First-principles data

Formula, System, Theory, Remark, Result
Fm-3m MgO(100) on I4/mmm WSi2(001), -, r2SCAN+rVV10, this method missed its lab check, total (electronic + ionic) out-of-plane dielectric constant of the film 9.83
ScRe2 on an AlN (000-1) substrate, -, r2SCAN meta-GGA, -, interfacial energy γ 1.77 J/m²
YNi3 on an InAlP2 (001) substrate, -, r2SCAN meta-GGA, -, interfacial energy γ -0.64 J/m²
RhIn on a ZnO (000-1) substrate, -, r2SCAN meta-GGA, -, interfacial energy γ 1.23 J/m²
amorphous Ga0.9Mg0.1O1.45 on 4H-SiC, -, r2SCAN with hybrid band edges, a learned potential made the glass; this method failed a lab check: barrier for electrons, barrier height for electrons going from 4H-SiC to Ga0.9Mg0.1O1.45 -0.819 eV
ZnSe (110)/AlInP2 (100) [zincblende (110)] heterostructure, -, r2SCAN+rVV10 with HSE06 band edges, not checked against measurements, barrier height for holes going from ZnSe to AlInP2 -0.36 eV; barrier height for electrons going from AlInP2 to ZnSe -0.20 eV
2D heterostructure MoTe2/WSi2N4, -, HSE06 with r2SCAN's spin-orbit shift, -, calculated energy gap of WSi2N4 2.730 eV; calculated energy gap of MoTe2 1.367 eV
BeO (11-20)/trigonal SiO2 (01-11) heterostructure, -, r2SCAN+rVV10 with HSE06 band edges, -, barrier height for holes going from BeO to SiO2 -0.44 eV; barrier height for electrons going from SiO2 to BeO 1.29 eV
SrRuO3 (100) contact to SiGe (110), -, r2SCAN+rVV10 with HSE06 band edges, this method failed a lab check: a barrier's change between two metals on one substrate, Schottky barrier to the conduction band 0.84 eV; Schottky barrier to the valence band 0.17 eV
2L-Li3TeO3(OH), -, r2SCAN+rVV10, -, work of separation W_sep 0.307 J/m²; shear-mode force constant per unit area 38.4 GPa/nm; interlayer gap d_gap (nucleus to nucleus) 0.529 angstrom
"amorphous ZrO2 with a crystalline Nb3Al overlayer, with 4.5 O/nm² at the interface", -, r2SCAN meta-GGA, a learned potential made the glass; this method failed its lab check, "Φm,eff 3.731 eV"
Cu2SnTe3 (010) contact to MgGeAs2 (100), -, r2SCAN+rVV10 with HSE06 band edges, this method failed a lab check: a barrier's change between two metals on one substrate, Schottky barrier to the conduction band 1.05 eV; Schottky barrier to the valence band 0.46 eV
Ga (010)/arsenene monolayer contact, -, r2SCAN+rVV10 with HSE06 band edges, "the sheet didn't stay whole; this method failed a lab check: a barrier's change between two contacts, against spectra", Schottky barrier to the conduction band 0.718 eV; Schottky barrier to the valence band 1.387 eV
Cr (110)/GeSe monolayer contact, -, r2SCAN+rVV10 with HSE06 band edges, "the sheet didn't stay whole; this method failed a lab check: a barrier's change between two contacts, against spectra", Schottky barrier to the conduction band 0.926 eV; Schottky barrier to the valence band 0.945 eV
"Nb5Si3 on a Si (100) substrate, with interfacial H", -, r2SCAN meta-GGA, -, interfacial energy γ 1.46 J/m²
BaAu2P4 (001)/GdScO3 (100) stack, -, r2SCAN+rVV10, -, shortest nearest-neighbour distance across the interface 1.69 angstrom
2D heterostructure PdS2/WSe2, -, r2SCAN+rVV10 with HSE06 band edges, this method failed a lab check: barrier for holes, barrier height for holes going from WSe2 to PdS2 0.955 eV
Ti2GaC (0001) contact to Zn3P2 (100), -, r2SCAN+rVV10 with HSE06 band edges, this method failed a lab check: a barrier's change between two metals on one substrate, Schottky barrier to the conduction band 0.76 eV; Schottky barrier to the valence band 0.41 eV
amorphous HfSiO4 with a BiRe overlayer, -, r2SCAN with HSE06 band edges, a learned potential made the glass; doubtful, Schottky barrier to the valence band 4.479 eV
CuAl (001)/CaMg2As2 (0001) stack, -, r2SCAN+rVV10, this method failed a lab check: work of separation, W_sep 1.61 J/m²
"Sb in place of Si at the interface of NiSi2(111) on Si(111), type B", 1.95×10¹⁴ per cm², r2SCAN meta-GGA, a nearly equal site gives another shift; a lone dopant may differ; an idealized interface; this method failed its lab check, "electron barrier change due to interface doping, ΦBn(doped) − ΦBn(clean) -0.30 eV"
HgI2 (001)/monoclinic ZrO2 (110) heterostructure, -, r2SCAN+rVV10 with HSE06 band edges, -, barrier height for holes going from HgI2 to ZrO2 0.51 eV; barrier height for electrons going from ZrO2 to HgI2 -2.92 eV
cubic GaN (110)/ScNiBi (110) heterostructure, -, r2SCAN+rVV10 with HSE06 band edges, -, barrier height for holes going from GaN to ScNiBi -2.31 eV; barrier height for electrons going from ScNiBi to GaN 0.49 eV
Zr (0001) coating on YF3 (010), -, r2SCAN+rVV10 with HSE06 band edges, -, Schottky barrier to the conduction band 3.00 eV